Task: estimate the r²SCANh result for BiCsMgSe3 (Cmcm).
Answer: calculated direct gap E_g^dir 1.79 eV, calculated band gap including spin-orbit coupling 1.18 eV, density ρ 5.08 g/cm3 and E_hull (compound itself excluded from the hull) 21 meV per atom

Q: What does r2SCAN meta-GGA give for GaGeHf2 (P21/m)?
A: The cell volume per atom is 18 Å3/atom.

Task: estimate the HSE06 hybrid DFT result for Ag2GaInO4 (P2/m).
Answer: ΔH_f -1.2 eV atom⁻¹

Q: What does r2SCAN meta-GGA give for Os2Si2U (I4/mmm)?
A: The calculated E_gap is 0.0 eV.